Computed values

CH3/Al-terminated Al3Ti(110) with an Ti precoverage of 17.9 nm⁻², supercell area of 1.4 nm² / RPBE//rev-vdW-DF2 (remark: the same calculation in rev-vdW-DF2 missed its lab check on clean surfaces; the program warned about an electronic state) / adsorption energy (negative values indicate binding) -2.60 eV / change in adsorbate binding energy from the clean surface (positive = weakened, negative = strengthened) -0.99 eV
CoCp(CO)2 adsorbed on Si-terminated CoSi2(111) precovered with 3.4 (Cp) per nm², supercell area of 1.49 nm² / r2SCAN+rVV10//rev-vdW-DF2 (remark: the same calculation in rev-vdW-DF2 missed its lab check on clean surfaces; the search may have missed a lower arrangement of the layer) / adsorption energy (negative values indicate binding) -0.77 eV
Ir(acac)3 adsorbed on Ir(111) precovered with 3.7 NH per nm², 1.61 nm² cell, acac: acetylacetonate / optB88-vdW//rev-vdW-DF2 (remark: the same calculation in rev-vdW-DF2 missed its lab check on clean surfaces; the layer has a lower arrangement that the search missed; the search may have missed a lower arrangement of the layer) / adsorption energy (negative values indicate binding) -1.28 eV / change in adsorbate binding energy from the clean surface (positive = weakened, negative = strengthened) 0.94 eV
dicobalt hexacarbonyl tert-butylacetylene adsorbed on Si(111), with one Cl on each top Si atom, coverage 0.87 per nm², intact / HSE06-D3//r2SCAN+rVV10 (remark: not checked against measurements) / E_ads (negative for stable adsorption) -0.77 eV
POF3 adsorbed on Rh(100) / rev-vdW-DF2 (remark: this method missed its lab check) / adsorption energy (negative values indicate binding) -0.82 eV / ΔE_form (ref. H2O(g), PH3(g), HF(g), H2(g)) -2.57 eV
WCl5 on Si0.5Ge0.5(100) whose Si–Ge dimers carry OH on Si and H on Ge, alternating sides along the row, undissociated, 0.82 molecules/nm² / rev-vdW-DF2//r2SCAN+rVV10 (remark: not checked against measurements; the gap nearly closes, so it's sensitive to the cell and method; one random arrangement of the alloy) / E_ads (negative for stable adsorption) -1.23 eV
TiI4 adsorbed on Al-terminated γ-TiAl(110) precovered with 17.5 Al per nm², supercell area of 1.37 nm² / RPBE//rev-vdW-DF2 (remark: the same calculation in rev-vdW-DF2 missed its lab check on clean surfaces; an adsorbed state may be short-lived; it may split as it lands) / adsorption energy (negative values indicate binding) -0.59 eV
cyclo[CH2CH2CH2CH2CH2CH2] adsorbed on Si-terminated C49-TiSi2(021) (axes a < c < b) / rev-vdW-DF2 (remark: this method missed its lab check) / adsorption energy (negative values indicate binding) -0.40 eV / ΔE_f [CH4(g)/H2(g) reference] 3.41 eV